Simulation summary

Task: estimate the TASK result for C on O's site near the interface of amorphous HfO2 on amorphous InGaZn4O7 (3.7 Å into the amorphous InGaZn4O7 from interface 1) (remark: one site in one model; shallow levels aren't counted; includes a wider rearrangement of the stack).
Answer: charge state stable throughout the band gap of amorphous InGaZn₄O₇ 4 e

Task: estimate the HISS result for a regular Al atom (as a self-trapping site) near the interface of amorphous Al2O3 on amorphous InGaZn4O7 (3.7 Å into the amorphous Al2O3 from interface 2, at a site bonded to 4 O) (remark: one site in one model; shallow levels aren't counted).
Answer: charge state stable throughout the band gap of amorphous InGaZn₄O₇ 0.00 e